Computed values

Compound, Space group, System, Functional, Calculated minimum direct energy gap [eV]
Sr2ZrSnO6, P4/mmm, at 3 GPa, PBE0@PBE, 5.338
AlBNP, "P6̄m2, hexagonal", "+2% uniaxial strain along [11-20], other dimensions held", HSE06@PBE, 0.867